DFT results

Within r2SCAN+rVV10, monoclinic LiMgCdAlS4 (No. 7) is found to have a D_calc of 2.88 g/cm^3, an energy above the convex hull of competing phases of 10 meV atom⁻¹ and an atomisation energy per atom of 3.95 eV/atom.
CrB-type HfAl (130) was studied in r2SCAN, where its work function φ equals 4.2 eV.